We ran HSE06+D3 on C2H6Mg (P2_1/c) and found that its mean Mg-site bond distance (CN = 2) is 2.189 Å.

We ran GGA-PBEsol on CsRb3Mg2Sn2 (Pm) and found that its mean Mg-site bond distance (CN = 2) is 2.790 Å.